Computed values

When Fe at the W position (FeW) (site 2 of 3) in W3MoS8 (Pmm2) (1/6 substitution) is calculated with PBE+D3(BJ), the net spin magnetization integrated over the cell is 2.003 Bohr magnetons and the largest atomic spin magnetic moment is 1.738 Bohr magnetons.
We ran PBE+D3(BJ) on a sheet of CdCl2-type CdBr2 (R-3m) (3 layers) and found that its electron affinity (EA) is 4.23 eV.
When a sheet of WMoSe3Te (C2/m) (2 layers thick) is calculated with PBE, the calculated band gap is 0.90 eV.
We ran PBE on Pd4Se5S3 (R3) and found that its average volume per atom is 19.4 Å^3/atom.
We ran PBE on the L12 Zr3Al (111) surface (10.1 Å thick film) and found that its density of electronic states g(E) within roughly 0.2 eV on either side of the Fermi level is 1.499 states/eV per atom.
When the (11-20) surface of MgZnSe2 (P3m1) (6.1 Å film) is calculated with HSE06, the calculated band gap is 3.53 eV.
When SnGe (Pmna) is calculated with PET-MAD-S 1.6 (machine-learned potential), the heat of formation is 0.07 eV atom⁻¹.
We ran PBEsol on Ti at the In position (TiIn) in InSbNi2O6 (R3) (1/4 substitution) and found that its calculated largest gap near EF is 0.260 eV.
When a neutral N interstitial in NiCuAl (P3m1) (27-atom cell) is calculated with vdW-DF-C09, the density of electronic states g(E) within roughly 0.4 eV on either side of the Fermi level is 0.567 states/eV per atom.
When a (11-20) slab of CuCrS2 (copper chromium disulfide) (R3m) (3.5 Å thick film) is calculated with SCAN (remark: doubtful: it includes the strain energy of another functional's geometry), the specific surface energy is 0.66 J m-2.
We ran PBE on the Mn3Sn (0001) surface (P63/mmc) (6.5 Å thick film) and found that its specific surface energy is 1.55 J m-2.
When CdAlInO4 (Imma) is calculated with MACE-MPA-0 (machine-learned potential), the G_VRH is 56.22 GPa, the Hill Young's modulus EH is 148.9 GPa, the maximum phonon frequency at Γ (simulation cell) is 628.0 cm-1, the E_mix (ref. CdIn2O4 and CdAl2O4, both Fd-3m) is 32.95 meV atom⁻¹, the ν_VRH is 0.325 and the polycrystalline longitudinal elastic wave velocity vl is 5.996 km s⁻¹.